First-principles data

Compound  Case  Functional  Remark  Result
non-crystalline Ga-Zn oxide of metal composition Ga:Zn = 1:1  O atom (bonded to 2 Ga and 2 Zn at 1.89 to 2.22 Å), defect-free, quenched sample 8  HSE06 on r2SCAN geometries  such values missed their lab check; a learned potential made the glass  ¹⁷O C_Q 2.99 MHz
amorphous Ga-Zn oxide (Ga:Zn = 2:1)  O atom (bonded to 2 Ga and 1 Zn; 2.77 Å from the defect) at an O vacancy holding two H (charge 0; as two H on metals; the missing O was bonded to 2 Ga and 1 Zn; nearest metals Ga at 2.0 Å, Zn at 2.0 Å, Ga at 2.3 Å, Ga at 3.2 Å and Ga at 3.2 Å)  HSE06 on r2SCAN geometries  such values missed their lab check; a learned potential made the glass  ¹⁷O C_Q 6.06 MHz
non-crystalline Ga-Zn oxide of metal composition Ga:Zn = 5:1  O atom (bonded to 3 Ga; 3.43 Å from the defect) at an O vacancy (charge +2; the missing O was bonded to 3 Ga; nearest metals Ga at 1.8 Å, Ga at 2.4 Å, Ga at 2.6 Å, Ga at 2.9 Å and Ga at 3.3 Å)  HSE06 on r2SCAN geometries  such values missed their lab check; a learned potential made the glass; includes a lasting rearrangement of the glass  ¹⁷O C_Q 5.37 MHz
amorphous phase of In-Ga-Zn-O with 2:3:1 cation stoichiometry  O atom (bonded to 1 In, 2 Ga and 1 Zn at 1.85 to 2.33 Å), defect-free, quenched sample 4  HSE06 on r2SCAN geometries  such values missed their lab check; a learned potential made the glass  ¹⁷O C_Q 2.70 MHz
non-crystalline In-Zn oxide of metal composition In:Zn = 2:1  O atom (bonded to 2 In and 2 Zn; 3.45 Å from the defect) at an O vacancy (charge +2; the missing O was bonded to 1 In and 3 Zn; nearest metals Zn at 1.9 Å, Zn at 2.3 Å, Zn at 2.4 Å, In at 2.5 Å and In at 3.3 Å)  LAK on r2SCAN geometries  such values missed their lab check; a learned potential made the glass  ¹⁷O C_Q 2.00 MHz
amorphous phase of In-Ga-Zn-O with 3:1:1 cation stoichiometry  O atom (bonded to 3 In; 3.97 Å from the defect) at interstitial H (charge -1; as H on metal; nearest metals Zn at 1.6 Å, In at 2.3 Å, In at 2.6 Å, Zn at 3.7 Å and Ga at 3.7 Å)  r2SCAN meta-GGA  such values missed their lab check; a learned potential made the glass; usually not the lowest form at this charge; includes a lasting rearrangement of the glass  ¹⁷O C_Q 3.29 MHz; quadrupole asymmetry parameter η 0.40
amorphous phase of In-Ga-Zn-O with 1:3:2 cation stoichiometry  O atom (bonded to 2 Ga at 1.81 to 1.82 Å), defect-free, quenched sample 8  r2SCAN meta-GGA  such values missed their lab check; a learned potential made the glass  ¹⁷O C_Q -4.73 MHz; quadrupole asymmetry parameter η 0.63
amorphous form of In<sub>2</sub>O<sub>3</sub>  O atom (bonded to 4 In; 3.14 Å from the defect) at an O vacancy with one H 2.1 Å away (charge -1; as H on metal; the missing O was bonded to 3 In; the metals nearest to the vacant site are In at 1.6 Å, In at 1.8 Å, In at 2.1 Å, In at 3.6 Å and In at 3.8 Å)  HSE06 on r2SCAN geometries  such values missed their lab check; a learned potential made the glass; it may ionize in a larger cell; metals trap two of the electrons, and in HSE06 such forms are almost never as stable as charge +1  ¹⁷O C_Q -3.67 MHz
non-crystalline In-Zn oxide of metal composition In:Zn = 1:3  O atom (bonded to 1 In and 2 Zn at 1.91 to 2.05 Å), defect-free, quenched sample 6  HSE06 on r2SCAN geometries  such values missed their lab check; a learned potential made the glass  ¹⁷O C_Q 4.29 MHz
amorphous phase of In-Ga-Zn-O with 3:2:1 cation stoichiometry  O atom (bonded to 3 In and 1 Ga at 1.95 to 2.36 Å), defect-free, quenched sample 8  r2SCAN meta-GGA  such values missed their lab check; a learned potential made the glass  ¹⁷O C_Q 1.65 MHz; quadrupole asymmetry parameter η 0.32
non-crystalline In-Zn oxide of metal composition In:Zn = 1:2  O atom (bonded to 2 In and 2 Zn; 2.61 Å from the defect) at interstitial H (charge -1; as H on metal; nearest metals Zn at 1.6 Å, In at 2.2 Å, Zn at 2.4 Å, In at 3.1 Å and Zn at 3.1 Å)  HSE06 on r2SCAN geometries  such values missed their lab check; a learned potential made the glass; usually not the lowest form at this charge  ¹⁷O C_Q -3.14 MHz
non-crystalline In-Ga oxide of metal composition In:Ga = 1:5  O atom (bonded to 3 Ga; 3.61 Å from the defect) at an O vacancy with two H 3.9 and 4.1 Å away (charge 0; as two H on metals; the missing O was bonded to 3 Ga; the metals nearest to the vacant site are Ga at 2.1 Å, Ga at 2.1 Å, Ga at 2.8 Å, Ga at 2.9 Å and Ga at 2.9 Å)  r2SCAN meta-GGA  such values missed their lab check; a learned potential made the glass; includes a lasting rearrangement of the glass  ¹⁷O C_Q 6.18 MHz; quadrupole asymmetry parameter η 0.48
amorphous phase of In-Ga-Zn-O with 2:1:3 cation stoichiometry  O atom (bonded to 1 In, 1 Ga and 2 Zn; 2.82 Å from the defect) at interstitial H (charge -1; as H on metal; nearest metals Zn at 1.7 Å, Zn at 1.7 Å, Zn at 2.5 Å, Zn at 2.7 Å and In at 3.0 Å)  r2SCAN meta-GGA  such values missed their lab check; a learned potential made the glass; usually not the lowest form at this charge; includes a lasting rearrangement of the glass  ¹⁷O C_Q 1.84 MHz; quadrupole asymmetry parameter η 0.35
amorphous phase of In-Ga-Zn-O with 1:2:1 cation stoichiometry  O atom (bonded to 3 Ga and 1 Zn; 3.51 Å from the defect) at interstitial H (charge -1; as a hydroxyl; nearest metals Ga at 2.5 Å, Ga at 2.5 Å, Ga at 2.8 Å, In at 2.8 Å and In at 3.0 Å)  r2SCAN meta-GGA  such values missed their lab check; a learned potential made the glass; it may ionize in a larger cell; metals trap two of the electrons, and in HSE06 such forms are almost never as stable as charge +1; includes a lasting rearrangement of the glass  ¹⁷O C_Q -2.23 MHz; quadrupole asymmetry parameter η 0.56
a-InGaZnO<sub>4</sub> (cooling rate 270 K/ps)  O atom (bonded to 1 In and 3 Zn; 3.78 Å from the defect) at two interstitial H from a split H2 (charge 0; as one H on metal and a hydroxyl; the metals nearest to either H are Zn at 1.7 Å, In at 2.1 Å, Zn at 2.5 Å, Zn at 2.5 Å and In at 2.7 Å)  HSE06 on r2SCAN geometries  such values missed their lab check; a learned potential made the glass  ¹⁷O C_Q 2.76 MHz
non-crystalline In-Ga oxide of metal composition In:Ga = 3:1  O atom (bonded to 3 In and 1 Ga; 3.24 Å from the defect) at interstitial H (charge -1; as a hydroxyl; nearest metals In at 2.5 Å, In at 2.6 Å, In at 2.8 Å, In at 3.0 Å and In at 3.3 Å)  LAK on r2SCAN geometries  such values missed their lab check; a learned potential made the glass; it may ionize in a larger cell; metals trap two of the electrons, and in HSE06 such forms are almost never as stable as charge +1  ¹⁷O C_Q -1.55 MHz